Calculated properties

compound, system, theory, remark, Bader charge on the reacting Si atom in the transition state [e], Bader charge on the reacting O atom in the transition state [e], Bader charge on the reacting Hf atom in the transition state [e], Bader charge on the reacting C atom in the transition state [e]
a-SiO₂ with an OH site density of 4.1 sites/nm², "reaction [C2H3O2]* + HfCp2Me2 → Me* + [C2H3O2]Hf(C5H5)2Me (HfCp2Me2 = bis(cyclopentadienyl)dimethylhafnium) at a full inhibitor layer of acetic acid (bound by AcOH + OH* → C2H3O2* + H2O; 3.4 per nm²), in-plane cell area 1.45 nm²", r2SCAN+rVV10, an unconfirmed saddle; one patch of a glass that a learned potential made; the slab has a lower form, 3.28, -1.41, 2.17, -0.72